First-principles data

| formula | system | functional | remark | result |
|---|---|---|---|---|
| a-InGaZnO4 model prepared by cooling at 3 K/ps | Zn atom (bonded to 4 O; 3.22 Å from the defect) at an O vacancy holding one H (charge -1; as H on metal; the missing O was bonded to 2 In and 1 Ga; nearest metals Ga at 1.5 Å, In at 1.8 Å, In at 2.3 Å, Zn at 3.1 Å and Zn at 3.2 Å) | LAK on r2SCAN geometries | such values missed their lab check; a learned potential made the glass; it may ionize in a larger cell; metals trap two of the electrons, and in HSE06 such forms are almost never as stable as charge +1 | ⁶⁷Zn C_Q 43.8 MHz |
| a-In-Zn-O (cation ratio In:Zn = 1:1) | Zn atom (bonded to 4 O; 3.52 Å from the defect) at an O vacancy holding one H (charge +1; as H on metal; the missing O was bonded to 1 In and 3 Zn; nearest metals Zn at 1.7 Å, In at 2.2 Å, Zn at 2.4 Å, Zn at 2.5 Å and In at 3.3 Å) | r2SCAN | such values missed their lab check; a learned potential made the glass | ⁶⁷Zn C_Q 21.8 MHz; quadrupolar asymmetry parameter ηQ 0.70 |
| amorphous In-Ga-Zn oxide (In:Ga:Zn = 1:1:2) | Zn atom (bonded to 4 O; 3.66 Å from the defect) at interstitial H (charge +1; as a hydroxyl; nearest metals Zn at 2.3 Å, In at 2.5 Å, Zn at 2.6 Å, In at 2.7 Å and Zn at 3.2 Å) | HSE06 on r2SCAN geometries | such values missed their lab check; a learned potential made the glass | ⁶⁷Zn C_Q 31.6 MHz |
| amorphous oxide with a metal composition of In:Ga:Zn = 1:3:6 | Zn atom (bonded to 4 O; 2.09 Å from the defect) at an O vacancy holding two H (charge +2; as one H on metal and a hydroxyl; the missing O was bonded to 1 Ga and 3 Zn; nearest metals Ga at 1.7 Å, Zn at 2.0 Å, Zn at 2.1 Å, Zn at 2.4 Å and Ga at 3.3 Å) | r2SCAN | such values missed their lab check; a learned potential made the glass; includes a lasting rearrangement of the glass | ⁶⁷Zn C_Q -15.9 MHz; quadrupolar asymmetry parameter ηQ 0.42 |
| amorphous oxide with a metal composition of In:Ga:Zn = 1:1:4 | Zn atom (bonded to 4 O; 3.04 Å from the defect) at interstitial H (charge -1; as H on metal; nearest metals In at 1.8 Å, In at 2.0 Å, Zn at 3.0 Å, Zn at 3.0 Å and Zn at 3.2 Å) | r2SCAN | such values missed their lab check; a learned potential made the glass; usually not the lowest form at this charge; includes a lasting rearrangement of the glass | ⁶⁷Zn C_Q -9.4 MHz; quadrupolar asymmetry parameter ηQ 0.39 |
| amorphous oxide with a metal composition of In:Ga:Zn = 2:1:3 | Zn atom (bonded to 4 O; 2.59 Å from the defect) at interstitial H (charge -1; as a hydroxyl; nearest metals Ga at 2.4 Å, Zn at 2.5 Å, Zn at 2.5 Å, In at 2.5 Å and Zn at 2.6 Å) | LAK on r2SCAN geometries | such values missed their lab check; a learned potential made the glass; it may ionize in a larger cell; metals trap two of the electrons, and in HSE06 such forms are almost never as stable as charge +1; includes a lasting rearrangement of the glass | ⁶⁷Zn C_Q -25.9 MHz |
| amorphous In-Zn oxide (In:Zn = 1:3) | Zn atom (bonded to 4 O; 3.50 Å from the defect) at an O vacancy holding one H (charge +1; as H on metal; the missing O was bonded to 1 In and 3 Zn; nearest metals In at 1.9 Å, Zn at 2.0 Å, Zn at 2.0 Å, Zn at 2.3 Å and Zn at 3.4 Å) | r2SCAN | such values missed their lab check; a learned potential made the glass; includes a lasting rearrangement of the glass; the sign means little, as η is near 1 | ⁶⁷Zn C_Q 9.9 MHz; quadrupolar asymmetry parameter ηQ 0.99 |
| a-In-Zn-O (cation ratio In:Zn = 1:5) | Zn atom (bonded to 4 O; 3.73 Å from the defect) at interstitial H (charge +1; as a hydroxyl; nearest metals Zn at 2.4 Å, Zn at 2.5 Å, Zn at 2.5 Å, Zn at 2.6 Å and Zn at 2.7 Å) | r2SCAN | such values missed their lab check; a learned potential made the glass; includes a lasting rearrangement of the glass | ⁶⁷Zn C_Q 17.8 MHz; quadrupolar asymmetry parameter ηQ 0.51 |
| amorphous oxide with a metal composition of In:Ga:Zn = 5:1:6 | Zn atom (bonded to 5 O; 3.00 Å from the defect) at interstitial H (charge -1; as H on metal; nearest metals Zn at 1.6 Å, In at 2.0 Å, Zn at 3.0 Å, Ga at 3.1 Å and Zn at 3.2 Å) | HSE06 on r2SCAN geometries | such values missed their lab check; a learned potential made the glass; usually not the lowest form at this charge | ⁶⁷Zn C_Q -12.8 MHz |
| amorphous oxide with a metal composition of In:Ga:Zn = 5:1:3 | Zn atom (bonded to 5 O at 1.98 to 2.17 Å), defect-free, quenched sample 2 | r2SCAN with semicore states | such values missed their lab check; a learned potential made the glass | ⁶⁷Zn C_Q 19.8 MHz |
| amorphous oxide with a metal composition of In:Ga:Zn = 3:1:2 | Zn atom (bonded to 4 O; 3.82 Å from the defect) at an O vacancy holding one H (charge -1; as H on metal; the missing O was bonded to 2 In, 1 Ga and 1 Zn; nearest metals Zn at 1.9 Å, Ga at 2.0 Å, In at 2.1 Å, In at 2.4 Å and Ga at 3.4 Å) | LAK on r2SCAN geometries | such values missed their lab check; a learned potential made the glass; it may ionize in a larger cell; metals trap two of the electrons, and in HSE06 such forms are almost never as stable as charge +1 | ⁶⁷Zn C_Q -20.2 MHz |